First-principles data

Bi2ZnO5 (bismuth zinc oxide) (Pbca, No. 61) by r²SCAN → compression modulus 107 GPa